First-principles data

formula, system, theory, remark, ⁷⁵As NQCC [MHz], Voronoi atomic spin population ρ [electrons]
zinc-blende gallium arsenide, "H-Mg pair (H_i–Mg_Ga), charge -1, spin 1/2, about Cs symmetry, nucleus: As with 4 Ga at 2.44 to 2.46 Å, 5.73 Å from the atom with the most spin", r²SCAN on HSE06 geometries, this charge is never the stable one; not fully relaxed, -7.27, 0.062